crystal  symmetry  system  functional  bond length d of the most stretched Ni–Ni pair at a tensile strain of 0% [Å]  bond length d of the most stretched Ni–Ni pair at a tensile strain of 1% [Å]  bond length d of the most stretched Ni–Ni pair at a tensile strain of 2.5% [Å]  bond length d of the most stretched Ni–Ni pair at a tensile strain of 5% [Å]  bond length d of the most stretched Ni–Ni pair at a tensile strain of 7.5% [Å]  bond length d of the most stretched Ni–Ni pair at a tensile strain of 10% [Å]
nickel monoaluminide (NiAl)  Pm-3m, cubic  tensile axis [100], superimposed isotropic tension held at 2 GPa, remaining stresses relaxed, with the hydrostatically expanded crystal as the stress and strain reference  r2SCAN meta-GGA  2.871  2.900  2.943  3.015  3.087  3.158